First-principles data

crystal	space group	system	theory	remark	result
Cs2HgGeSe4	I-42m	-	HSE	-	calculated energy band gap 2.6 eV
rock-salt BaO	-	ε_biax = +1% in the (001) plane, all other strains zero	r²SCAN	doubtful: two programs disagree under PBEsol	softest optical mode frequency at q = 0 (negative if unstable) 82.03 1/cm